DD-PBE0 run on an O vacancy in amorphous InGaZnO4 of low density (4.75 g/cm³), mean over sites (remark: a learned potential made the glass; not checked against measurements) finished: lowest single-step vacancy migration energy, charge state +2 = 0.70 eV
r²SCAN+rVV10 run on free-standing HfO2 slab (parent phase: polar orthorhombic Pca21, orientation: (101), cation layers: 8), polar axis along c, 3 HF adsorbed on each surface per 36 Å² cell (remark: not checked against measurements; includes the effect of the field from its faces' net charge; it may have no barrier to the lower form; only metastable) finished: surface excess stress per side of the slab, parallel to the 5.01 Å cell axis (negative if compressive) = -1.02 N/m, excess stress per surface transverse to the 5.01 Å cell edge (positive values tensile) = -0.48 N/m, abs. excess shear stress (per face, along the 5.01 Å cell axis) = 0.34 N/m
r²SCAN+rVV10 run on solid SnF4 (I4/mmm), etch reaction SnF4(s) + H(Me2amd)(g) → SnF3(Me2amd)(g) + HF(g) (Me2amd = N,N'-dimethylacetamidinate) finished: overall reaction energy per removed atom = 1.46 eV
r²SCAN+rVV10 run on hydroxylated (101) face of α-cristobalite (SiO2) bearing 4.9 Q³ silanols per nm², etch step (*O)2Si(OH)2 + HCOOH(g) → (*O)Si(OCHO)(OH)2 + *OH (HCOOH breaking the Si-O back bond; once the site has reacted with 1 H2O), in-plane cell area of 1.63 nm² (remark: charges from the smooth valence density) finished: net charge of the gas-derived atoms at the transition state from Bader analysis = 0.00 e, Σq_Bader (gas-derived atoms, products adsorbed) = -0.11 e
r²SCAN+rVV10 run on Mo(110) with adsorbed Si2H6 and no other surface species or termination layer, undissociated, 0.89 molecules/nm² (remark: partly dissociated, with a bond stretched by over 18%; at best metastable, as a reacted form is lower in r2SCAN+rVV10; some Bader basins are ill defined) finished: adsorbate charge state from Bader charge analysis (net charge, electron gain negative) = -1.10 e
harmonic transition-state theory on rev-vdW-DF2 run on reaction Ru(acac)* → Ru* + acac* on Ru(10-11), acac: acetylacetonate (remark: this method missed its lab check on barriers; the barrier may be too low, as DFT didn't follow the whole path) finished: log10 kb (s⁻¹ per site, unit coverages) at 300 °C = 4.9
HSE06 on r²SCAN+rVV10 geometries run on Bi-doped monoclinic Hf0.5Zr0.5O2 (P21/c) with Bi on 12.5% of cation sites and charge-compensating vacancies on 3.12% of O sites, no applied stress, one SQS realization with cell contents Hf14Zr14Bi4O62 (remark: not checked against measurements) finished: calculated band gap (counting any defect levels) = 3.6 eV
PBEsol on HSE06 geometries run on diamond cubic Si (Fd-3m), Rh on Si's site, charge 0, spin 1/2, about C3v symmetry, nucleus: Si with 1 Rh at 2.34 Å and 3 Si at 2.34 Å, with the most spin (remark: sensitive to the k-mesh) finished: Voronoi spin population of the atom = 0.172 electrons